Simulation summary

Cu at the coincidence interface of Mo(110) with N-terminated WC-type TaN(0001), one solute atom per 1.05 nm², matched at 15:14 surface cells, rotated by 0.4°, TaN strained by 1.4% and -0.7% by r2SCAN (remark: not checked against measurements; an idealized interface, with no sites tried inside the TaN; the fracture surfaces are metastable) -> free-surface segregation energy in molybdenum, solute on the Mo fracture surface, referenced to a bulk substitutional site (negative if bound) -1.47 eV
chromium at the coincidence-lattice interface between Mo(110) and bcc Ta(110), one solute atom per 0.63 nm², matched at 9:8 surface cells, rotated by 19.5°, Ta strained by 1.1% and 1.1% by r2SCAN (remark: not checked against measurements; an idealized interface, with no sites tried inside the Ta; an atom of the conductor has entered the other material) -> energy change on moving the solute from a substitutional site in bulk molybdenum to the tantalum fracture surface (negative if bound) -1.22 eV
Ar segregated at the Σ9 (221)[1-10] symmetric tilt grain boundary in bcc Mo, one solute atom per 0.89 nm² by r2SCAN (remark: not checked against measurements) -> E(solute at its most stable site on either fracture surface) − E(solute on a substitutional site in bulk Mo) -8.59 eV